Relaxed structures from a DFT study of these cases:
- a 2-atom Mg cluster on Ti(0001)
- a single Mg adatom on Ti(0001)
- a 3-atom Mg cluster on Ti(0001)
- a 4-atom Mg cluster on Ti(0001)
- a 5-atom Mg cluster on Ti(0001)
- a 6-atom Mg cluster on Ti(0001)

They can include metastable forms and reference structures, such as a clean host or a free molecule. Learned potentials proposed many of the starting structures, and made any amorphous part.

A slab (MgTi64, net moment 15 μB), relaxed in PBEsol with the first 32 atoms held:
65
Lattice="11.6044 0 0 5.8022 10.0497 0 0 0 25.1666" pbc="T T F"
Ti 0 0 1.982
Ti 2.901 0 1.982
Ti 5.802 0 1.982
Ti 8.703 0 1.982
Ti 1.45 2.512 1.982
Ti 4.352 2.512 1.982
Ti 7.253 2.512 1.982
Ti 10.154 2.512 1.982
Ti 2.901 5.025 1.982
Ti 5.802 5.025 1.982
Ti 8.703 5.025 1.982
Ti 11.604 5.025 1.982
Ti 4.352 7.537 1.982
Ti 7.253 7.537 1.982
Ti 10.154 7.537 1.982
Ti 13.055 7.537 1.982
Ti 2.901 1.675 4.273
Ti 5.802 1.675 4.273
Ti 8.703 1.675 4.273
Ti 11.604 1.675 4.273
Ti 4.352 4.187 4.273
Ti 7.253 4.187 4.273
Ti 10.154 4.187 4.273
Ti 13.055 4.187 4.273
Ti 5.802 6.7 4.273
Ti 8.703 6.7 4.273
Ti 11.604 6.7 4.273
Ti 14.506 6.7 4.273
Ti 7.253 9.212 4.273
Ti 10.154 9.212 4.273
Ti 13.055 9.212 4.273
Ti 15.956 9.212 4.273
Ti 4.286 2.56 6.65
Ti 7.218 2.553 6.555
Ti 10.253 2.584 6.62
Ti 11.637 10.018 6.646
Ti 14.481 9.95 6.614
Ti 2.966 0.036 6.67
Ti 11.514 0.042 6.683
Ti 1.457 2.428 6.655
Ti 2.937 5.045 6.665
Ti 5.792 5.025 6.67
Ti 8.718 4.982 6.677
Ti 11.558 5.068 6.67
Ti 7.251 7.497 6.66
Ti 13.028 7.532 6.683
Ti 4.397 7.561 6.664
Ti 10.134 7.558 6.666
Ti 8.716 1.665 8.599
Ti 5.807 1.682 8.719
Ti 13.042 4.169 8.733
Ti 7.246 9.226 8.725
Ti 7.25 4.136 8.808
Ti 5.799 6.701 8.83
Ti 8.71 6.69 8.807
Ti 11.589 6.712 8.834
Ti 14.511 6.724 8.794
Ti 10.175 9.212 8.838
Ti 2.895 1.679 8.863
Ti 11.592 1.696 8.877
Ti 4.359 4.182 8.874
Ti 10.141 4.161 8.899
Ti 15.913 9.215 8.869
Ti 13.061 9.264 8.893
Mg 7.538 2.049 11.034

A slab (MgTi64, net moment 15.1 μB), relaxed in PBEsol with the first 32 atoms held:
65
Lattice="11.6044 0 0 5.8022 10.0497 0 0 0 25.1666" pbc="T T F"
Ti 0 0 1.982
Ti 2.901 0 1.982
Ti 5.802 0 1.982
Ti 8.703 0 1.982
Ti 1.45 2.512 1.982
Ti 4.352 2.512 1.982
Ti 7.253 2.512 1.982
Ti 10.154 2.512 1.982
Ti 2.901 5.025 1.982
Ti 5.802 5.025 1.982
Ti 8.703 5.025 1.982
Ti 11.604 5.025 1.982
Ti 4.352 7.537 1.982
Ti 7.253 7.537 1.982
Ti 10.154 7.537 1.982
Ti 13.055 7.537 1.982
Ti 2.901 1.675 4.273
Ti 5.802 1.675 4.273
Ti 8.703 1.675 4.273
Ti 11.604 1.675 4.273
Ti 4.352 4.187 4.273
Ti 7.253 4.187 4.273
Ti 10.154 4.187 4.273
Ti 13.055 4.187 4.273
Ti 5.802 6.7 4.273
Ti 8.703 6.7 4.273
Ti 11.604 6.7 4.273
Ti 14.506 6.7 4.273
Ti 7.253 9.212 4.273
Ti 10.154 9.212 4.273
Ti 13.055 9.212 4.273
Ti 15.956 9.212 4.273
Ti 0.088 0.029 6.628
Ti 8.625 0.03 6.626
Ti 4.356 7.511 6.55
Ti 10.16 2.436 6.678
Ti 4.356 2.527 6.667
Ti 7.302 2.549 6.657
Ti 13.019 2.547 6.656
Ti 2.92 4.984 6.655
Ti 5.796 4.983 6.652
Ti 8.662 5.055 6.665
Ti 11.656 5.054 6.663
Ti 10.159 7.508 6.656
Ti 7.266 7.582 6.655
Ti 13.053 7.581 6.656
Ti 8.71 10.029 6.676
Ti 11.61 10.026 6.678
Ti 15.963 9.226 8.642
Ti 10.162 4.187 8.739
Ti 5.791 6.716 8.741
Ti 14.533 6.716 8.744
Ti 2.89 1.681 8.78
Ti 5.828 1.681 8.779
Ti 7.257 4.191 8.84
Ti 13.067 4.19 8.838
Ti 8.709 6.721 8.824
Ti 11.615 6.721 8.822
Ti 10.161 9.2 8.811
Ti 8.696 1.663 8.853
Ti 11.631 1.663 8.853
Ti 4.362 4.205 8.879
Ti 7.223 9.204 8.904
Ti 13.104 9.206 8.902
Mg 15.975 7.831 11.05

A slab (MgTi64, net moment 3.8 μB), relaxed in r2SCAN+rVV10 with the first 32 atoms held:
65
Lattice="11.712 0 0 5.856 10.1429 0 0 0 25.4" pbc="T T F"
Ti 0 0 2
Ti 2.928 0 2
Ti 5.856 0 2
Ti 8.784 0 2
Ti 1.464 2.535 2
Ti 4.392 2.535 2
Ti 7.32 2.535 2
Ti 10.248 2.535 2
Ti 2.928 5.072 2
Ti 5.856 5.072 2
Ti 8.784 5.072 2
Ti 11.712 5.072 2
Ti 4.392 7.607 2
Ti 7.32 7.607 2
Ti 10.248 7.607 2
Ti 13.176 7.607 2
Ti 2.928 1.691 4.313
Ti 5.856 1.691 4.313
Ti 8.784 1.691 4.313
Ti 11.712 1.691 4.313
Ti 4.392 4.226 4.313
Ti 7.32 4.226 4.313
Ti 10.248 4.226 4.313
Ti 13.176 4.226 4.313
Ti 5.856 6.762 4.313
Ti 8.784 6.762 4.313
Ti 11.712 6.762 4.313
Ti 14.64 6.762 4.313
Ti 7.32 9.297 4.313
Ti 10.248 9.297 4.313
Ti 13.176 9.297 4.313
Ti 16.104 9.297 4.313
Ti 0.048 0.008 6.748
Ti 8.736 0.008 6.748
Ti 4.391 7.593 6.661
Ti 4.392 2.548 6.799
Ti 10.248 2.5 6.782
Ti 7.336 2.551 6.794
Ti 13.159 2.551 6.794
Ti 2.936 5.055 6.771
Ti 5.847 5.055 6.771
Ti 8.766 5.079 6.781
Ti 11.73 5.079 6.78
Ti 7.323 7.634 6.772
Ti 10.248 7.591 6.788
Ti 13.172 7.633 6.772
Ti 8.782 10.134 6.797
Ti 11.714 10.134 6.798
Ti 16.104 9.297 8.813
Ti 10.248 4.218 8.942
Ti 5.832 6.786 8.904
Ti 14.661 6.785 8.902
Ti 2.917 1.687 8.979
Ti 5.864 1.687 8.979
Ti 8.78 1.656 9.001
Ti 11.714 1.657 9.001
Ti 7.292 4.237 8.998
Ti 13.201 4.237 8.998
Ti 4.391 4.268 9.036
Ti 8.762 6.777 8.988
Ti 11.732 6.777 8.988
Ti 10.247 9.287 8.986
Ti 7.281 9.279 9.051
Ti 13.215 9.278 9.051
Mg 16.096 7.87 11.209

A slab (MgTi64, net moment 5 μB), relaxed in RPBE with the first 32 atoms held:
65
Lattice="11.8676 0 0 5.9338 10.2777 0 0 0 25.7376" pbc="T T F"
Ti 0 0 2.027
Ti 2.967 0 2.027
Ti 5.934 0 2.027
Ti 8.9 0 2.027
Ti 1.483 2.569 2.027
Ti 4.451 2.569 2.027
Ti 7.418 2.569 2.027
Ti 10.384 2.569 2.027
Ti 2.967 5.139 2.027
Ti 5.934 5.139 2.027
Ti 8.9 5.139 2.027
Ti 11.867 5.139 2.027
Ti 4.451 7.708 2.027
Ti 7.418 7.708 2.027
Ti 10.384 7.708 2.027
Ti 13.351 7.708 2.027
Ti 2.967 1.713 4.37
Ti 5.934 1.713 4.37
Ti 8.9 1.713 4.37
Ti 11.867 1.713 4.37
Ti 4.451 4.282 4.37
Ti 7.418 4.282 4.37
Ti 10.384 4.282 4.37
Ti 13.351 4.282 4.37
Ti 5.934 6.852 4.37
Ti 8.9 6.852 4.37
Ti 11.867 6.852 4.37
Ti 14.835 6.852 4.37
Ti 7.418 9.421 4.37
Ti 10.384 9.421 4.37
Ti 13.351 9.421 4.37
Ti 16.318 9.421 4.37
Ti 4.451 7.676 6.726
Ti 0.07 0.02 6.79
Ti 8.832 0.02 6.789
Ti 10.385 2.519 6.83
Ti 4.451 2.584 6.847
Ti 7.443 2.591 6.836
Ti 13.326 2.591 6.836
Ti 2.979 5.115 6.82
Ti 5.923 5.116 6.82
Ti 8.874 5.152 6.829
Ti 11.896 5.151 6.829
Ti 7.413 7.747 6.823
Ti 10.384 7.692 6.829
Ti 13.357 7.747 6.822
Ti 8.895 10.258 6.848
Ti 11.875 10.258 6.849
Ti 16.318 9.423 8.862
Ti 2.956 1.711 9.025
Ti 5.946 1.711 9.026
Ti 7.402 4.291 9.047
Ti 10.386 4.275 8.986
Ti 13.367 4.291 9.047
Ti 5.913 6.868 8.984
Ti 8.887 6.866 9.033
Ti 11.883 6.866 9.032
Ti 14.855 6.867 8.982
Ti 10.384 9.412 9.039
Ti 8.901 1.688 9.056
Ti 11.869 1.688 9.057
Ti 4.452 4.308 9.091
Ti 7.377 9.407 9.111
Ti 13.396 9.406 9.112
Mg 16.307 8.047 11.317

A slab (Mg2Ti64, net moment 14.5 μB), relaxed in PBEsol with the first 32 atoms held:
66
Lattice="11.6044 0 0 5.8022 10.0497 0 0 0 25.1666" pbc="T T F"
Ti 0 0 1.982
Ti 2.901 0 1.982
Ti 5.802 0 1.982
Ti 8.703 0 1.982
Ti 1.45 2.512 1.982
Ti 4.352 2.512 1.982
Ti 7.253 2.512 1.982
Ti 10.154 2.512 1.982
Ti 2.901 5.025 1.982
Ti 5.802 5.025 1.982
Ti 8.703 5.025 1.982
Ti 11.604 5.025 1.982
Ti 4.352 7.537 1.982
Ti 7.253 7.537 1.982
Ti 10.154 7.537 1.982
Ti 13.055 7.537 1.982
Ti 2.901 1.675 4.273
Ti 5.802 1.675 4.273
Ti 8.703 1.675 4.273
Ti 11.604 1.675 4.273
Ti 4.352 4.187 4.273
Ti 7.253 4.187 4.273
Ti 10.154 4.187 4.273
Ti 13.055 4.187 4.273
Ti 5.802 6.7 4.273
Ti 8.703 6.7 4.273
Ti 11.604 6.7 4.273
Ti 14.506 6.7 4.273
Ti 7.253 9.212 4.273
Ti 10.154 9.212 4.273
Ti 13.055 9.212 4.273
Ti 15.956 9.212 4.273
Ti 1.526 2.554 6.611
Ti 4.279 2.554 6.611
Ti 7.279 2.551 6.566
Ti 10.12 2.553 6.566
Ti 5.769 9.978 6.606
Ti 11.637 9.975 6.608
Ti 8.701 0.004 6.665
Ti 2.902 0.087 6.73
Ti 5.803 4.988 6.681
Ti 8.705 5.041 6.694
Ti 11.601 4.979 6.685
Ti 14.502 5.092 6.685
Ti 7.293 7.533 6.664
Ti 10.109 7.534 6.662
Ti 15.932 7.549 6.684
Ti 13.083 7.553 6.686
Ti 5.765 1.663 8.612
Ti 11.638 1.665 8.608
Ti 8.701 1.69 8.785
Ti 5.805 6.711 8.789
Ti 11.598 6.71 8.783
Ti 7.219 9.219 8.818
Ti 10.183 9.215 8.818
Ti 2.901 1.736 8.93
Ti 7.249 4.138 8.854
Ti 10.152 4.134 8.863
Ti 4.34 4.176 8.86
Ti 13.065 4.175 8.864
Ti 8.702 6.702 8.862
Ti 14.505 6.721 8.87
Ti 13.041 9.277 8.892
Ti 15.967 9.275 8.886
Mg 6.985 1.948 11.059
Mg 10.423 1.906 11.058

A slab (Mg2Ti64, net moment 14.1 μB), relaxed in PBEsol with the first 32 atoms held:
66
Lattice="11.6044 0 0 5.8022 10.0497 0 0 0 25.1666" pbc="T T F"
Ti 0 0 1.982
Ti 2.901 0 1.982
Ti 5.802 0 1.982
Ti 8.703 0 1.982
Ti 1.45 2.512 1.982
Ti 4.352 2.512 1.982
Ti 7.253 2.512 1.982
Ti 10.154 2.512 1.982
Ti 2.901 5.025 1.982
Ti 5.802 5.025 1.982
Ti 8.703 5.025 1.982
Ti 11.604 5.025 1.982
Ti 4.352 7.537 1.982
Ti 7.253 7.537 1.982
Ti 10.154 7.537 1.982
Ti 13.055 7.537 1.982
Ti 2.901 1.675 4.273
Ti 5.802 1.675 4.273
Ti 8.703 1.675 4.273
Ti 11.604 1.675 4.273
Ti 4.352 4.187 4.273
Ti 7.253 4.187 4.273
Ti 10.154 4.187 4.273
Ti 13.055 4.187 4.273
Ti 5.802 6.7 4.273
Ti 8.703 6.7 4.273
Ti 11.604 6.7 4.273
Ti 14.506 6.7 4.273
Ti 7.253 9.212 4.273
Ti 10.154 9.212 4.273
Ti 13.055 9.212 4.273
Ti 15.956 9.212 4.273
Ti 10.163 2.387 6.585
Ti 5.81 4.901 6.613
Ti 8.598 5.07 6.565
Ti 11.669 5.098 6.576
Ti 7.315 7.596 6.564
Ti 15.852 7.605 6.61
Ti 2.902 0.003 6.669
Ti 8.664 0.048 6.68
Ti 4.302 2.545 6.652
Ti 13.001 2.528 6.701
Ti 7.348 2.554 6.697
Ti 2.982 5.057 6.707
Ti 10.173 7.503 6.676
Ti 13.027 7.532 6.673
Ti 5.831 10.011 6.676
Ti 11.579 10.041 6.681
Ti 10.172 4.167 8.527
Ti 5.779 6.697 8.571
Ti 2.91 1.68 8.807
Ti 5.813 1.722 8.763
Ti 13.031 4.236 8.824
Ti 8.692 6.645 8.831
Ti 7.259 9.162 8.841
Ti 13.062 9.219 8.819
Ti 8.76 1.728 8.905
Ti 11.576 1.665 8.868
Ti 4.407 4.191 8.884
Ti 7.282 4.269 8.945
Ti 11.585 6.633 8.883
Ti 14.503 6.73 8.869
Ti 10.136 9.192 8.853
Ti 15.96 9.221 8.853
Mg 9.711 4.866 11.044
Mg 6.853 7.029 11.053

A slab (Mg2Ti64, net moment 13.9 μB), relaxed in PBEsol with the first 32 atoms held:
66
Lattice="11.6044 0 0 5.8022 10.0497 0 0 0 25.1666" pbc="T T F"
Ti 0 0 1.982
Ti 2.901 0 1.982
Ti 5.802 0 1.982
Ti 8.703 0 1.982
Ti 1.45 2.512 1.982
Ti 4.352 2.512 1.982
Ti 7.253 2.512 1.982
Ti 10.154 2.512 1.982
Ti 2.901 5.025 1.982
Ti 5.802 5.025 1.982
Ti 8.703 5.025 1.982
Ti 11.604 5.025 1.982
Ti 4.352 7.537 1.982
Ti 7.253 7.537 1.982
Ti 10.154 7.537 1.982
Ti 13.055 7.537 1.982
Ti 2.901 1.675 4.273
Ti 5.802 1.675 4.273
Ti 8.703 1.675 4.273
Ti 11.604 1.675 4.273
Ti 4.352 4.187 4.273
Ti 7.253 4.187 4.273
Ti 10.154 4.187 4.273
Ti 13.055 4.187 4.273
Ti 5.802 6.7 4.273
Ti 8.703 6.7 4.273
Ti 11.604 6.7 4.273
Ti 14.506 6.7 4.273
Ti 7.253 9.212 4.273
Ti 10.154 9.212 4.273
Ti 13.055 9.212 4.273
Ti 15.956 9.212 4.273
Ti 4.258 2.527 6.581
Ti 7.364 2.587 6.593
Ti 11.606 4.956 6.638
Ti 10.108 7.538 6.571
Ti 13.133 7.593 6.648
Ti 11.62 9.947 6.565
Ti 2.906 0.014 6.671
Ti 8.615 0.053 6.698
Ti 10.16 2.435 6.679
Ti 13.042 2.502 6.669
Ti 5.828 4.965 6.713
Ti 8.694 5.042 6.655
Ti 14.467 5.067 6.7
Ti 4.343 7.484 6.651
Ti 7.239 7.568 6.652
Ti 5.84 10.048 6.683
Ti 5.818 1.701 8.54
Ti 11.612 6.699 8.672
Ti 11.601 1.668 8.846
Ti 4.331 4.132 8.835
Ti 10.135 4.178 8.83
Ti 5.797 6.707 8.804
Ti 8.707 6.711 8.774
Ti 10.19 9.225 8.808
Ti 15.929 9.205 8.753
Ti 2.95 1.683 8.857
Ti 8.657 1.697 8.901
Ti 7.279 4.162 8.902
Ti 13.048 4.169 8.857
Ti 14.5 6.731 8.873
Ti 7.286 9.197 8.888
Ti 12.971 9.217 8.943
Mg 5.277 0.896 11.027
Mg 10.349 7.512 11.079

A slab (Mg2Ti64, net moment 14.4 μB), relaxed in PBEsol with the first 32 atoms held:
66
Lattice="11.6044 0 0 5.8022 10.0497 0 0 0 25.1666" pbc="T T F"
Ti 0 0 1.982
Ti 2.901 0 1.982
Ti 5.802 0 1.982
Ti 8.703 0 1.982
Ti 1.45 2.512 1.982
Ti 4.352 2.512 1.982
Ti 7.253 2.512 1.982
Ti 10.154 2.512 1.982
Ti 2.901 5.025 1.982
Ti 5.802 5.025 1.982
Ti 8.703 5.025 1.982
Ti 11.604 5.025 1.982
Ti 4.352 7.537 1.982
Ti 7.253 7.537 1.982
Ti 10.154 7.537 1.982
Ti 13.055 7.537 1.982
Ti 2.901 1.675 4.273
Ti 5.802 1.675 4.273
Ti 8.703 1.675 4.273
Ti 11.604 1.675 4.273
Ti 4.352 4.187 4.273
Ti 7.253 4.187 4.273
Ti 10.154 4.187 4.273
Ti 13.055 4.187 4.273
Ti 5.802 6.7 4.273
Ti 8.703 6.7 4.273
Ti 11.604 6.7 4.273
Ti 14.506 6.7 4.273
Ti 7.253 9.212 4.273
Ti 10.154 9.212 4.273
Ti 13.055 9.212 4.273
Ti 15.956 9.212 4.273
Ti 0.053 0.014 6.618
Ti 5.848 0.044 6.567
Ti 8.694 0.033 6.565
Ti 2.808 0.059 6.604
Ti 10.184 7.456 6.593
Ti 15.918 7.478 6.617
Ti 4.356 2.447 6.686
Ti 7.23 2.523 6.686
Ti 10.156 2.498 6.674
Ti 13.087 2.582 6.68
Ti 5.847 5.018 6.652
Ti 8.664 5.016 6.674
Ti 11.628 5.023 6.678
Ti 14.478 5.059 6.69
Ti 13.062 7.545 6.664
Ti 7.277 7.62 6.729
Ti 10.111 9.201 8.58
Ti 15.983 9.2 8.652
Ti 8.705 1.643 8.824
Ti 11.622 1.666 8.832
Ti 4.358 4.189 8.771
Ti 10.153 4.207 8.809
Ti 5.781 6.693 8.8
Ti 8.751 6.714 8.835
Ti 13.059 9.23 8.787
Ti 5.806 1.612 8.887
Ti 2.892 1.656 8.882
Ti 7.243 4.185 8.859
Ti 13.056 4.205 8.865
Ti 11.593 6.758 8.865
Ti 14.514 6.764 8.907
Ti 7.258 9.269 8.93
Mg 11.257 9.305 11.045
Mg 14.687 9.64 11.079

A slab (Mg2Ti64, net moment 14 μB), relaxed in PBEsol with the first 32 atoms held:
66
Lattice="11.6044 0 0 5.8022 10.0497 0 0 0 25.1666" pbc="T T F"
Ti 0 0 1.982
Ti 2.901 0 1.982
Ti 5.802 0 1.982
Ti 8.703 0 1.982
Ti 1.45 2.512 1.982
Ti 4.352 2.512 1.982
Ti 7.253 2.512 1.982
Ti 10.154 2.512 1.982
Ti 2.901 5.025 1.982
Ti 5.802 5.025 1.982
Ti 8.703 5.025 1.982
Ti 11.604 5.025 1.982
Ti 4.352 7.537 1.982
Ti 7.253 7.537 1.982
Ti 10.154 7.537 1.982
Ti 13.055 7.537 1.982
Ti 2.901 1.675 4.273
Ti 5.802 1.675 4.273
Ti 8.703 1.675 4.273
Ti 11.604 1.675 4.273
Ti 4.352 4.187 4.273
Ti 7.253 4.187 4.273
Ti 10.154 4.187 4.273
Ti 13.055 4.187 4.273
Ti 5.802 6.7 4.273
Ti 8.703 6.7 4.273
Ti 11.604 6.7 4.273
Ti 14.506 6.7 4.273
Ti 7.253 9.212 4.273
Ti 10.154 9.212 4.273
Ti 13.055 9.212 4.273
Ti 15.956 9.212 4.273
Ti 2.903 0.022 6.643
Ti 0.096 0.051 6.597
Ti 8.639 0.055 6.567
Ti 4.27 2.538 6.643
Ti 4.316 7.458 6.591
Ti 10.171 7.5 6.646
Ti 11.605 10.017 6.574
Ti 10.171 2.429 6.692
Ti 13.015 2.529 6.691
Ti 7.331 2.551 6.65
Ti 5.827 4.956 6.687
Ti 8.644 5.036 6.652
Ti 11.609 5.059 6.681
Ti 14.505 5.05 6.676
Ti 13.071 7.53 6.676
Ti 7.237 7.603 6.715
Ti 15.993 9.207 8.564
Ti 5.787 1.69 8.687
Ti 10.149 9.207 8.738
Ti 4.336 4.191 8.846
Ti 10.134 4.173 8.761
Ti 13.056 4.194 8.822
Ti 5.761 6.694 8.808
Ti 8.714 6.682 8.81
Ti 13.086 9.233 8.809
Ti 8.682 1.613 8.905
Ti 11.595 1.625 8.907
Ti 2.9 1.66 8.875
Ti 7.27 4.168 8.884
Ti 11.608 6.745 8.888
Ti 14.541 6.754 8.888
Ti 7.25 9.261 8.892
Mg 14.984 9.332 11.049
Mg 5.788 0.077 11.071

A slab (Mg2Ti64, net moment 6.3 μB), relaxed in r2SCAN+rVV10 with the first 32 atoms held:
66
Lattice="11.712 0 0 5.856 10.1429 0 0 0 25.4" pbc="T T F"
Ti 0 0 2
Ti 2.928 0 2
Ti 5.856 0 2
Ti 8.784 0 2
Ti 1.464 2.535 2
Ti 4.392 2.535 2
Ti 7.32 2.535 2
Ti 10.248 2.535 2
Ti 2.928 5.072 2
Ti 5.856 5.072 2
Ti 8.784 5.072 2
Ti 11.712 5.072 2
Ti 4.392 7.607 2
Ti 7.32 7.607 2
Ti 10.248 7.607 2
Ti 13.176 7.607 2
Ti 2.928 1.691 4.313
Ti 5.856 1.691 4.313
Ti 8.784 1.691 4.313
Ti 11.712 1.691 4.313
Ti 4.392 4.226 4.313
Ti 7.32 4.226 4.313
Ti 10.248 4.226 4.313
Ti 13.176 4.226 4.313
Ti 5.856 6.762 4.313
Ti 8.784 6.762 4.313
Ti 11.712 6.762 4.313
Ti 14.64 6.762 4.313
Ti 7.32 9.297 4.313
Ti 10.248 9.297 4.313
Ti 13.176 9.297 4.313
Ti 16.104 9.297 4.313
Ti 10.247 2.416 6.663
Ti 5.847 4.94 6.686
Ti 11.817 5.136 6.663
Ti 8.643 5.152 6.68
Ti 7.43 7.683 6.687
Ti 16.008 7.665 6.666
Ti 2.906 0.026 6.793
Ti 5.858 0.001 6.783
Ti 8.762 0.023 6.822
Ti 4.358 2.545 6.794
Ti 7.401 2.572 6.81
Ti 13.131 2.564 6.796
Ti 2.985 5.084 6.816
Ti 10.258 7.519 6.81
Ti 13.143 7.618 6.822
Ti 5.877 10.09 6.818
Ti 10.24 4.232 8.556
Ti 5.85 6.766 8.576
Ti 2.905 1.704 8.988
Ti 5.882 1.729 8.955
Ti 11.679 1.709 9.026
Ti 13.147 4.248 9.026
Ti 14.688 6.773 9.038
Ti 10.231 9.256 8.953
Ti 13.177 9.301 9.015
Ti 16.122 9.252 9.04
Ti 8.828 1.752 9.066
Ti 4.439 4.285 9.065
Ti 7.343 4.294 9.102
Ti 8.739 6.708 9.102
Ti 11.682 6.696 9.067
Ti 7.296 9.229 9.065
Mg 10.235 4.233 11.086
Mg 5.874 6.747 11.103

A slab (Mg2Ti64, net moment 7.1 μB), relaxed in RPBE with the first 32 atoms held:
66
Lattice="11.8676 0 0 5.9338 10.2777 0 0 0 25.7376" pbc="T T F"
Ti 0 0 2.027
Ti 2.967 0 2.027
Ti 5.934 0 2.027
Ti 8.9 0 2.027
Ti 1.483 2.569 2.027
Ti 4.451 2.569 2.027
Ti 7.418 2.569 2.027
Ti 10.384 2.569 2.027
Ti 2.967 5.139 2.027
Ti 5.934 5.139 2.027
Ti 8.9 5.139 2.027
Ti 11.867 5.139 2.027
Ti 4.451 7.708 2.027
Ti 7.418 7.708 2.027
Ti 10.384 7.708 2.027
Ti 13.351 7.708 2.027
Ti 2.967 1.713 4.37
Ti 5.934 1.713 4.37
Ti 8.9 1.713 4.37
Ti 11.867 1.713 4.37
Ti 4.451 4.282 4.37
Ti 7.418 4.282 4.37
Ti 10.384 4.282 4.37
Ti 13.351 4.282 4.37
Ti 5.934 6.852 4.37
Ti 8.9 6.852 4.37
Ti 11.867 6.852 4.37
Ti 14.835 6.852 4.37
Ti 7.418 9.421 4.37
Ti 10.384 9.421 4.37
Ti 13.351 9.421 4.37
Ti 16.318 9.421 4.37
Ti 8.818 5.168 6.732
Ti 7.428 7.726 6.736
Ti 11.865 0.005 6.832
Ti 10.387 2.464 6.767
Ti 4.43 2.614 6.834
Ti 13.294 2.569 6.842
Ti 3.013 5.146 6.848
Ti 5.945 5.088 6.826
Ti 11.917 5.205 6.754
Ti 10.389 7.699 6.834
Ti 16.273 7.747 6.814
Ti 8.932 10.258 6.817
Ti 8.86 0.025 6.859
Ti 7.479 2.605 6.855
Ti 13.33 7.705 6.853
Ti 11.836 10.263 6.853
Ti 10.39 4.274 8.778
Ti 5.927 6.869 8.929
Ti 2.958 1.711 9.004
Ti 5.947 1.739 9.004
Ti 13.326 4.305 9.03
Ti 8.884 6.824 9.009
Ti 7.415 9.399 8.984
Ti 13.34 9.421 9.05
Ti 11.848 1.718 9.095
Ti 8.924 1.758 9.109
Ti 4.468 4.301 9.081
Ti 7.462 4.332 9.123
Ti 11.817 6.803 9.096
Ti 14.836 6.864 9.058
Ti 10.35 9.385 9.102
Ti 16.326 9.433 9.077
Mg 9.769 5.137 11.302
Mg 7.38 7.601 11.356

A slab (Mg3Ti64, net moment 13 μB), relaxed in PBEsol with the first 32 atoms held:
67
Lattice="11.6044 0 0 5.8022 10.0497 0 0 0 25.1666" pbc="T T F"
Ti 0 0 1.982
Ti 2.901 0 1.982
Ti 5.802 0 1.982
Ti 8.703 0 1.982
Ti 1.45 2.512 1.982
Ti 4.352 2.512 1.982
Ti 7.253 2.512 1.982
Ti 10.154 2.512 1.982
Ti 2.901 5.025 1.982
Ti 5.802 5.025 1.982
Ti 8.703 5.025 1.982
Ti 11.604 5.025 1.982
Ti 4.352 7.537 1.982
Ti 7.253 7.537 1.982
Ti 10.154 7.537 1.982
Ti 13.055 7.537 1.982
Ti 2.901 1.675 4.273
Ti 5.802 1.675 4.273
Ti 8.703 1.675 4.273
Ti 11.604 1.675 4.273
Ti 4.352 4.187 4.273
Ti 7.253 4.187 4.273
Ti 10.154 4.187 4.273
Ti 13.055 4.187 4.273
Ti 5.802 6.7 4.273
Ti 8.703 6.7 4.273
Ti 11.604 6.7 4.273
Ti 14.506 6.7 4.273
Ti 7.253 9.212 4.273
Ti 10.154 9.212 4.273
Ti 13.055 9.212 4.273
Ti 15.956 9.212 4.273
Ti 2.784 0.053 6.596
Ti 5.925 0.077 6.587
Ti 7.136 2.588 6.597
Ti 10.257 2.589 6.597
Ti 2.915 4.898 6.597
Ti 10.148 7.399 6.597
Ti 4.475 7.601 6.598
Ti 12.93 7.606 6.589
Ti 14.512 9.906 6.586
Ti 11.503 0.058 6.702
Ti 4.352 2.396 6.702
Ti 1.451 2.513 6.696
Ti 8.675 4.985 6.72
Ti 5.785 5.072 6.718
Ti 11.705 5.084 6.701
Ti 7.304 7.533 6.719
Ti 8.714 1.692 8.524
Ti 14.518 6.679 8.528
Ti 10.13 9.212 8.523
Ti 4.358 4.142 8.836
Ti 10.191 4.214 8.838
Ti 7.211 9.23 8.837
Ti 2.901 1.616 8.886
Ti 5.884 1.612 8.925
Ti 11.554 1.703 8.885
Ti 7.252 4.132 8.888
Ti 13.104 4.216 8.886
Ti 5.758 6.726 8.886
Ti 8.751 6.726 8.888
Ti 11.616 6.802 8.924
Ti 15.859 9.172 8.926
Ti 13.054 9.216 9.009
Mg 8.315 0.913 11.07
Mg 14.017 7.42 11.069
Mg 11.008 9.273 11.067

A slab (Mg3Ti64, net moment 13 μB), relaxed in PBEsol with the first 32 atoms held:
67
Lattice="11.6044 0 0 5.8022 10.0497 0 0 0 25.1666" pbc="T T F"
Ti 0 0 1.982
Ti 2.901 0 1.982
Ti 5.802 0 1.982
Ti 8.703 0 1.982
Ti 1.45 2.512 1.982
Ti 4.352 2.512 1.982
Ti 7.253 2.512 1.982
Ti 10.154 2.512 1.982
Ti 2.901 5.025 1.982
Ti 5.802 5.025 1.982
Ti 8.703 5.025 1.982
Ti 11.604 5.025 1.982
Ti 4.352 7.537 1.982
Ti 7.253 7.537 1.982
Ti 10.154 7.537 1.982
Ti 13.055 7.537 1.982
Ti 2.901 1.675 4.273
Ti 5.802 1.675 4.273
Ti 8.703 1.675 4.273
Ti 11.604 1.675 4.273
Ti 4.352 4.187 4.273
Ti 7.253 4.187 4.273
Ti 10.154 4.187 4.273
Ti 13.055 4.187 4.273
Ti 5.802 6.7 4.273
Ti 8.703 6.7 4.273
Ti 11.604 6.7 4.273
Ti 14.506 6.7 4.273
Ti 7.253 9.212 4.273
Ti 10.154 9.212 4.273
Ti 13.055 9.212 4.273
Ti 15.956 9.212 4.273
Ti 5.69 0.069 6.597
Ti 8.799 0.073 6.599
Ti 1.463 2.391 6.599
Ti 8.704 4.884 6.591
Ti 3.017 5.091 6.6
Ti 11.493 5.093 6.59
Ti 13.06 7.403 6.589
Ti 7.128 7.594 6.591
Ti 10.271 7.611 6.578
Ti 11.606 0.016 6.695
Ti 7.224 2.479 6.714
Ti 4.333 2.554 6.711
Ti 10.258 2.559 6.693
Ti 5.862 5.027 6.71
Ti 15.86 7.586 6.702
Ti 8.705 9.934 6.698
Ti 13.073 4.165 8.539
Ti 8.674 6.704 8.512
Ti 13.063 9.226 8.535
Ti 2.906 1.63 8.832
Ti 8.741 1.705 8.838
Ti 5.766 6.715 8.845
Ti 5.802 1.618 8.879
Ti 11.657 1.714 8.902
Ti 4.32 4.213 8.869
Ti 7.301 4.215 8.884
Ti 10.169 4.271 8.913
Ti 14.408 6.664 8.923
Ti 10.231 9.14 8.923
Ti 7.254 9.15 8.884
Ti 15.916 9.237 8.875
Ti 11.584 6.7 9.003
Mg 12.472 4.882 11.084
Mg 9.509 6.746 11.065
Mg 12.608 8.426 11.084
